Computed values

Calculations on monoclinic Sr(HSO4)2·H2O (space group C2) with an optimally tuned hybrid (PBE-based, with a spin-orbit correction) yield a calculated smallest vertical gap minus fundamental gap at the optimally tuned hybrid level of 0.15 eV.
With r2SCAN with spin-orbit coupling in second variation, we obtain for hexagonal Co4NiY (space group P6/mmm) a μ_orb of the most magnetic atom (r2SCAN) of 0.107 μB.
With r2SCAN+rVV10, we obtain for tetragonal CoGeMg (space group P4/nmm) a ρ_calc of 5.74 g/cm^3, a cohesive energy of 3.84 eV atom⁻¹ and a N(E_F) of 0.41 per eV per atom.
Calculations on CaN (space group C2/m) with HSE06 yield a ΔH_f of -0.65 eV atom⁻¹.